Calculated properties

- •Ga≡N3 defect near the SiO2/GaN(1-100) interface, 0.7 Å into the GaN from interface 2, total charge +1, reaction: Ga-H + H on an anion → bare Ga + H2: DFT (r2SCAN) (remark: one path at one site in one model; the reactants have a lower arrangement; not checked against measurements) initial-state energy relative to an isolated neutral dangling bond, gas-phase H2 and a hole at the valence-band maximum of GaN -1.96 eV